First-principles data

hexagonal lanthanum sesquioxide (space group P-3m1, No. 164), point defect C_La, charge +3, spin 1, about C1 symmetry, nucleus: La with 7 O at 2.29 to 2.71 Å, 6.38 Å from the atom with the most spin by HSE06 (remark: a lower, rearranged state exists; not fully relaxed; the isotropic part lacks core polarization) → principal ¹³⁹La hyperfine value (smallest in size) -11.7 MHz, principal ¹³⁹La hyperfine value (middle in size) -11.8 MHz, principal ¹³⁹La hyperfine value (largest in size) 40.5 MHz